Computed values

Y4ScAl2 [R-3m] by r2SCAN => mean Bader charge on yttrium atoms 1.07 e, mean Bader charge on scandium atoms 1.00 e, mean Bader charge on aluminum atoms -2.64 e